Ba₂I₂O (Ibam), neutral missing O atom (VO), 30-atom supercell, referenced to the pure elements / r2SCAN+D4 (remark: doubtful: it includes the strain energy of another functional's geometry) / formation energy 6.20 eV
tetragonal Si₂W (I4/mmm), (001) slab, 3.9 Å slab / PBEsol / specific surface energy 2.69 J m⁻²
CoMn (Pm3̄m), (110) slab, 4.0 Å slab / optB86b-vdW / electron work function 4.86 eV
theta-NTa (P6̄m2), (112̄0) slab, 5.9 Å slab / PBE / D(E) averaged from about 0.2 eV below to about 0.2 eV above EF 0.562 states/eV per atom